According to optB86b-vdW on r2SCAN geometries, Pt migration by the vacancy mechanism in NbN [P-6m2] (on N's site, paired with a vacancy of N, rich limits set by the pure elements or spontaneous vacancies, ignoring other compounds) (remark: the same calculation in r2SCAN missed its lab check; diffusion in real samples may be far faster) has an Ea for diffusion, equilibrium cv, Nb-rich of 4.61 eV and an Ea for diffusion, equilibrium cv, N-rich of 7.28 eV.
At the optB86b-vdW on r2SCAN geometries level, Cd diffusion by exchange with a vacancy in osmium (Os) [P6₃/mmc] (on the Os sublattice, in a pair with one Os vacancy) (remark: the same calculation in r2SCAN missed its lab check on differences between solutes) shows a diffusion activation energy at the equilibrium vacancy concentration of 5.77 eV and an activation energy for diffusion with a frozen-in vacancy concentration of 2.46 eV.
At the PBEsol on r2SCAN geometries level, Sb diffusion by exchange with a vacancy in tantalum nitride (TaN) [P6̄m2] (at a Ta lattice site with a paired Ta vacancy, rich limits bounded by the pure elements or by spontaneously forming vacancies, no competing compounds included) (remark: the same calculation in r2SCAN missed its lab check; diffusion in real samples may be far faster) shows an Ea for diffusion, equilibrium cv, Ta-rich of 7.00 eV and an Ea for diffusion, equilibrium cv, N-rich of 4.33 eV.
According to PBEsol on r2SCAN geometries, Sb diffusion by exchange with a vacancy in ruthenium monosilicide (RuSi) [Pm3̄m] (Sb_Ru + V_Ru start, lowest-energy pair with Sb on the Si site, rich limits from the elemental phases or spontaneous vacancy formation, competing phases ignored) (remark: the same calculation in r2SCAN missed its lab check; may not be converged with the cell's size; an upper bound; diffusion in real samples may be far faster) has an Ea for diffusion, equilibrium cv, Ru-rich of 4.20 eV and an Ea for diffusion, equilibrium cv, Si-rich of 3.28 eV.
According to PBEsol on r2SCAN geometries, La migration by the vacancy mechanism in TiSi [Pnma] (on Si's site, paired with a vacancy of Si, axes b < c < a, rich limits set by the pure elements or spontaneous vacancies, ignoring other compounds) (remark: the same calculation in r2SCAN missed its lab check; diffusion in real samples may be far faster) has an Ea for diffusion, equilibrium cv, Ti-rich of 2.20 eV and an Ea for diffusion, equilibrium cv, Si-rich of 3.91 eV.
At the RPBE on r2SCAN geometries level, Ga diffusion by exchange with a vacancy in ditantalum nitride (Ta₂N) [P3̄1m] (at a Ta lattice site with a paired Ta vacancy, rich limits bounded by the pure elements or by spontaneously forming vacancies, no competing compounds included) (remark: the same calculation in r2SCAN missed its lab check; diffusion in real samples may be far faster) shows an Ea for diffusion, equilibrium cv, Ta-rich of 5.26 eV and an Ea for diffusion, equilibrium cv, N-rich of 4.09 eV.
At the RPBE on r2SCAN geometries level, Ag diffusion by exchange with a vacancy in Ni₂Al₃ [P3̄m1] (at an Al lattice site with a paired Al vacancy, rich limits bounded by the pure elements or by spontaneously forming vacancies, no competing compounds included) (remark: the same calculation in r2SCAN missed its lab check; an upper bound; diffusion in real samples may be far faster) shows an Ea for diffusion, equilibrium cv, Ni-rich of 2.46 eV and an Ea for diffusion, equilibrium cv, Al-rich of 3.45 eV.